Computed values

| crystal | symmetry | case | functional | formation energy [eV] |
|---|---|---|---|---|
| VAg$_2$KO$_4$ | I$\bar{4}$2m | neutral vanadium-on-silver antisite defect, 32-atom cell, from the pure elements | r2SCAN | -1.5 |